Simulation summary

Calculations on the reaction O-H* + Hf(MeCp)2Me(OMe) → O-Hf(MeCp)2Me* + MeOH (Hf(MeCp)2Me(OMe) = methoxo(methyl)bis(methylcyclopentadienyl)hafnium) at a full inhibitor layer of (dimethylamino)trimethylsilane (bound by SiMe3(NMe2) + H* → SiC3H9* + C2H7N; 2.5 per nm²), less one molecule per cell, on amorphous HfO$_2$ surface bearing 6.7 OH groups per nm² (1.19 nm² surface unit cell, gas-phase pressure of 10 Pa) with transition-state theory on rev-vdW-DF2//r2SCAN+rVV10 (remark: not checked against measurements; one patch of a glass that a learned potential made; with estimated vibrations) yield a log10 of the net rate per site in s⁻¹, ignoring competing reactions (150 °C) of -14.0, a log10 of the net rate per site in s⁻¹, ignoring competing reactions (250 °C) of -12.4 and a log10 of the net rate per site in s⁻¹, ignoring competing reactions (350 °C) of -11.2.
Calculations on V_O defect in the interface region of a-Al$_2$O$_3$ on a-In$_3$GaZn$_2$O$_8$ (6.6 Å into the amorphous In3GaZn2O8 from interface 2, total charge 0, reaction: the O vacancy + H2 → 2 H on its cations) with r2SCAN+rVV10 (remark: one path at one site in one model; the H2 is bound to the site; an end point may not be fully relaxed; more than one step, with one saddle converged; not checked against measurements) yield a reverse barrier of 1.02 eV.